PBEsol gives a neutral vacant zinc site (Va(Zn)) (site 3 of 3) in Ca-Au-Zn-Al compound Ca₂Au₃Zn₄Al (No. 115) (cell size N_atoms = 30) a density of states within about 0.4 eV of the Fermi level of 0.420 states/eV per atom.

r2SCAN predicts that a neutral tellurium antisite on the palladium site (Te(Pd)) (12-fold site) in a sheet of palladium tin telluride Pd₅SnTe₂ (cell size N_atoms = 32) has a density of states within about 0.4 eV of the Fermi level of 0.541 states/eV per atom.

HISS predicts that In substituting for Sn (11-fold site) in Sr3Sn5 (Cmcm) (1 in 20) has a density of states within about 0.4 eV of the Fermi level of 0.349 states/eV per atom.

r²SCAN+SOC predicts that Ba2Pt5Ga4 (Fmmm) has a density of states within about 0.4 eV of the Fermi level of 0.368 states/eV per atom.

PBEsol gives the Zr-Ti-Cu-Ag compound Zr₄Ti₄Cu₃Ag (No. 8) a density of states within about 0.4 eV of the Fermi level of 0.811 states/eV per atom and an energy of mixing from ZrTiAg and ZrTiCu in the I4mm structure of 13.12 meV/atom.

r²SCAN+rVV10 predicts that the titanium molybdenum ruthenium nitride TiMo₂RuN₄ (No. 164) has a density of states within about 0.4 eV of the Fermi level of 0.600 states/eV per atom.

HSEsol gives TaNi2Ge3 (P4/mmm) a density of states within about 0.4 eV of the Fermi level of 0.444 states/eV per atom.

HSE06 gives a copper-on-palladium substitution (Cu(Pd)) (site 3 of 7) in Fe-Pd compound Fe₃Pd₁₃ (No. 38) (1 out of 26) a density of states within about 0.4 eV of the Fermi level of 0.414 states/eV per atom, a spin polarisation near the Fermi level of -49.47 % and a largest spin moment on one atom of 3.829 μB.

vdW-DF-cx gives the neutral nitrogen interstitial (Nᵢ) in Ru-Co-Al compound Ru₅CoAl₆ (No. 123) (cell size N_atoms = 24) a density of states within about 0.4 eV of the Fermi level of 0.599 states/eV per atom.

LDA gives a zinc-on-copper substitution (Zn(Cu)) (site 1 of 4) in Mg-Zr-Cu compound Mg₃ZrCu₈ (No. 156) (1 out of 24) a density of states within about 0.4 eV of the Fermi level of 0.423 states/eV per atom.

LDA gives the Al-Cu-Ni compound Al₂₇CuNi₁₇ (No. 160) a density of states within about 0.4 eV of the Fermi level of 0.267 states/eV per atom.

PBEsol predicts that a selenium-on-nitrogen substitution (Se(N)) (site 1 of 2) in Ti₈N₃O (No. 12) (1 out of 9) has a density of states within about 0.4 eV of the Fermi level of 0.711 states/eV per atom.